Calculated properties

crystal, symmetry, theory, lowest optical phonon at the zone centre (negative if imaginary) [cm⁻¹]
ordered Cd2Ge0.5Si0.5O4, "P3m1, trigonal", SevenNet-l3i5 (machine-learned potential), 27.41
Hf2W2C3, R-3m, PBE, 47.57